MACE-MPA-0+D3(BJ) (machine-learned potential) gives Ta substituting for Mo (site 4 of 4) in Mo4S5Te3 (P3m1) (1 in 16) a substitution energy of 0.07 eV.